Calculated properties

crystal, symmetry, method, result
Ca4O9Ru2, No. 14, r2SCAN meta-GGA, mean Bader basin volume (Ca) 11.4 Å³; mean Bader basin volume (Ru) 9.9 Å³; mean Bader basin volume (O) 13.1 Å³
Co2Fe6Mn, No. 12, r2SCAN meta-GGA, mean Bader basin volume (Mn) 11.3 Å³; mean Bader basin volume (Fe) 11.7 Å³; mean Bader basin volume (Co) 12.2 Å³
O12Sc6V, No. 148, r2SCAN meta-GGA, mean Bader basin volume (Sc) 8.4 Å³; mean Bader basin volume (V) 6.2 Å³; mean Bader basin volume (O) 12.8 Å³
Na2NpPaTe4, No. 10, r2SCAN+rVV10, mean Bader basin volume (Na) 10.0 Å³; mean Bader basin volume (Pa) 24.4 Å³; mean Bader basin volume (Np) 24.0 Å³; mean Bader basin volume (Te) 46.9 Å³
K2NiTiSe4, C2/c, r2SCAN+rVV10, mean Bader basin volume (K) 22.9 Å³; mean Bader basin volume (Ni) 14.2 Å³; mean Bader basin volume (Ti) 10.7 Å³; mean Bader basin volume (Se) 38.8 Å³
GeIr2La5, No. 140, r2SCAN meta-GGA, mean Bader basin volume (La) 24.9 Å³; mean Bader basin volume (Ir) 30.1 Å³; mean Bader basin volume (Ge) 36.2 Å³
SiSnY2, No. 38, r2SCAN meta-GGA, mean Bader basin volume (Y) 17.5 Å³; mean Bader basin volume (Sn) 33.4 Å³; mean Bader basin volume (Si) 30.3 Å³
AlGaSc2, No. 51, r2SCAN meta-GGA, mean Bader basin volume (Sc) 12.5 Å³; mean Bader basin volume (Ga) 25.5 Å³; mean Bader basin volume (Al) 25.2 Å³